Mn substituting for Ru at the Σ5 (210)[001] symmetric tilt grain boundary in CsCl-type RuAl, 2.51 solute atoms per nm² by r2SCAN => shortest Mn–Al interatomic distance 2.49 Å, shortest Mn–Ru interatomic distance 2.51 Å, shortest Mn-Mn contact 2.98 Å, normal expansion relative to the clean grain boundary -0.03 Å, Mn dopant magnetic moment 3.47 μ_B